crystal & space group & system & functional & B0 [GPa] \\
\hline
EuRe₄B₄ & P4₂/n & - & PBE & 245 \\
TiCuAl & P63/mmc & - & r2SCAN & 130 \\
PrFe2SiC & Cmcm & no spin & PBE & 160 \\
Cs₃LaI₆ & P4₂/m & - & r²SCAN+rVV10 & 13 \\
MoTcRuZn & P4/nmm & - & r2SCAN & 256 \\
Sc₃Zr₃N₂S₄ & P6̄m2 & - & r2SCAN & 150 \\
barium gadolinium tantalate & Fm3̄m & - & r2SCAN & 148 \\
ThMnB₄ & Cmmm & - & r2SCAN & 172 \\